Simulation summary

Within HSE06+BSE, LuHAt2 [P63/mmc] is found to have a refractive index at 589 nm including excitonic effects of 2.763.

Ba2IrZnN [P4/mmm] (+2% strain along [110], no Poisson relaxation) was studied in PBEsol, where its lowest ω_opt(Γ) (< 0 if imaginary) equals 24.75 cm⁻¹.

Within r2SCAN-L, ordered Hf0.5Zr0.5TaGe [I4mm] is found to have a calculated electronic band gap of 0.00 eV.

La2O2Se [I4/mmm] (+0.5% biaxial strain in the (001) plane) was studied in HSE06, where its calculated electronic band gap equals 3.47 eV.

Within MACE-MPA-0 (machine-learned potential), SrCdSn2O6 [R3] is found to have an atomic volume of 13.3 Å³/atom.

Within r2SCAN, Zr2VMo [R-3m] is found to have an atomic volume of 18.9 Å³/atom.

KSr2SbO [P4/mmm] was studied in vdW-DF-C09, where its atomic volume equals 26.0 Å³/atom.

TaSiTe [P4/nmm] was studied in r2SCAN+rVV10, where its calculated electronic band gap equals 0.00 eV.